First-principles data

1. HgNiO3(01-12) slab in R-3c: r2SCAN E_surf 0.73 J/m^2
2. Fe7Ge in C2/m, (22-1) surface: r²SCAN+rVV10 E_surf 2.57 J/m^2
3. FeCo4Ga3(104) slab in P4/mmm: r2SCAN E_surf 1.92 J/m^2
4. NaRuO3(010) slab in Pnma: r2SCAN (remark: may be polar) E_surf 1.11 J/m^2
5. dilithium oxide(102) slab in Fddd: r2SCAN (remark: perhaps lowered by a distortion) E_surf 0.21 J/m^2
6. wurtzite cadmium monoxide(11-20) slab: r2SCAN E_surf 0.96 J/m^2; vs measured: CdO (Fm-3m): mean surface energy 0.5 J/m² (rough surface enthalpy from heat of dissolution of powder, heat of solution calorimetry)
7. AlSi5B23(1-10) slab in P1: r²SCAN+rVV10 (remark: may be polar) E_surf 2.07 J/m^2
8. HgCdO2(11-1) slab in C2/m: r²SCAN+rVV10 E_surf 0.63 J/m^2
9. Zn2(SeO3)(SeO4) in P1, (01-1) surface plane: r2SCAN (remark: may be polar) E_surf 0.79 J/m^2
10. HfNiSi(013) slab in Pnma, spin-restricted: r2SCAN E_surf 2.33 J/m^2
11. Li2RuTaO6 in Pc, (201) surface: r2SCAN (remark: may be polar) E_surf 1.35 J/m^2
12. Co3NiAlSi3 in R3, (10-11) surface, no spin: r2SCAN E_surf 2.12 J/m^2
13. Hg3Cd4Te6I2 in P3m1, (01-11) surface: r²SCAN+rVV10 E_surf 0.28 J/m^2
14. AcFeNiGe2(103) slab in I-4m2: r2SCAN E_surf 1.01 J/m^2
15. Cs3Au3Bi2(021) slab in Cmce: r2SCAN (remark: may be polar) E_surf 0.28 J/m^2
16. SrHgSn(20-23) slab in P6_3mc: r²SCAN+rVV10 E_surf 0.88 J/m^2
17. cubic tricesium antimonide(331) slab: r²SCAN+rVV10 (remark: perhaps lowered by a distortion) E_surf 0.28 J/m^2
18. Co3Ni4Cu in R-3m, (01-15) surface: r2SCAN E_surf 2.28 J/m^2
19. AlO(NO3) in I-4, (120) surface plane: r²SCAN+rVV10 E_surf 0.15 J/m^2
20. Lu3RhO6(11-23) slab in R-3: r²SCAN+rVV10 (remark: may be polar) E_surf 1.82 J/m^2
21. Nb8Mn12Be3Zn(10-2) slab in P2/m, spin-restricted: PBEsol E_surf 3.10 J/m^2
22. CsTi3Bi3(031) slab in Immm: r2SCAN E_surf 0.38 J/m^2
23. Ba2(SO5)(SO3) in Pm, (010) surface plane: r2SCAN (remark: perhaps lowered by a distortion) E_surf 1.06 J/m^2
24. LiScO2 in Pnma, (101) surface: r2SCAN E_surf 1.02 J/m^2